DFT results

formula	space group	theory	clamped-ion dielectric permittivity ε(∞)	ionic part of the relative permittivity	refractive index	birefringence	sub-bandgap reflectance	high-frequency polarizability α∞ [Å³ per formula unit]
tetragonal KNaNbOF5	P4/nmm	r²SCAN	2.04	3.35	1.43	0.052	0.031	9.16